Computed values

Formula & Case & Method & Lowest zone-centre optic mode frequency (negative when imaginary) [cm^-1] \\
\hline
4H hexagonal silver & +2% biaxial strain in the (0001) plane, other dimensions held & DFT-LDA & 54.34 \\